Calculated properties

## YAlGe (Cmcm, no. 63), (001) facet
r²SCAN results
surface energy: 1.15 J m⁻²

## Sr2Ta5O9 (P4/mmm), (100) surface
r²SCAN results
surface energy: 1.44 J m⁻²

## TlBaIO₆ (P312, no. 149), (0001) facet
r²SCAN results
surface energy: 0.67 J m⁻²

## Nb₂Mn₃Ir (P6₃/mmc, no. 194), (112̄0) facet
r²SCAN results
surface energy: 2.45 J m⁻²

## Nb2Te (P4/nmm), (001) surface
r²SCAN+rVV10 results
surface energy: 0.26 J m⁻²

## HgIn₄P₄S (R3m, no. 160), (112̄0) facet
r²SCAN results
surface energy: 0.62 J m⁻²

## ZnSiAsP (I2₁2₁2₁, no. 24), (211) facet
r²SCAN+rVV10 results
surface energy: 1.08 J m⁻²

## Pt₃Si₄ (C2/m, no. 12), (111) facet
r²SCAN results
remark: perhaps lowered by a distortion
surface energy: 1.11 J m⁻²

## SrPtIn (Pnma, no. 62), (100) facet
r²SCAN results
surface energy: 0.88 J m⁻²

## Hf5O2N5 (C2/m), (001) surface
r²SCAN results
surface energy: 1.62 J m⁻²

## CuNpS2 (P21/c), (11-1) surface
r²SCAN results
surface energy: 0.55 J m⁻²

## Cd₃BeTe₄ (P4̄3m, no. 215), (310) facet
r²SCAN+rVV10 results
remark: perhaps lowered by a distortion
surface energy: 0.50 J m⁻²